{"formula": "Sr2Au3Al4Sb", "sg": "P-4m2", "xc": "r2SCAN meta-GGA", "Au 5d orbital occupancy per atom": 9.6, "centre of gravity of the occupied Au 5d states with respect to the Fermi energy [eV]": -5.32, "Al 3p orbital occupancy per atom": 2.5, "centre of gravity of the occupied Al 3p states with respect to the Fermi energy [eV]": -3.10, "Sb 5s orbital occupancy per atom": 1.6, "centre of gravity of the occupied Sb 5s states with respect to the Fermi energy [eV]": -9.91}
{"formula": "BiBO3", "sg": "P21/c", "xc": "r2SCAN shifted to the HSE06 gap", "refractive index n for 589 nm light polarised at 52° to the c axis": 2.03, "index of refraction for b-polarized light (589 nm)": 2.08, "n(589 nm) at 33° from the a axis": 2.12}